According to DFT-r2SCAN, 1T-SiTe₂ (P3̄m1) has a transport spin polarization (negative if minority spins dominate) of 0.00 %, a lowest plasma frequency ωp along any direction of 2.09 eV, a max. eigenvalue of the ωp tensor of 4.08 eV, a resistivity × mean free path (ρλ) of 22.9 10⁻¹⁶ Ω m², a best-axis resistivity scaling figure of merit ρ0 × λ of 17.3 10⁻¹⁶ Ω m² and a product of bulk resistivity and mean free path along the least favourable axis of 63.8 10⁻¹⁶ Ω m². At the DFT-r2SCAN level, BaZn₃S₄ (I4̄2m) shows a clamped-ion dielectric permittivity ε(∞) of 6.03, a wavenumber of the lowest optical phonon at the Γ point of 74 cm-1 and a highest zone-centre vibrational frequency including the LO shift of 349 cm-1.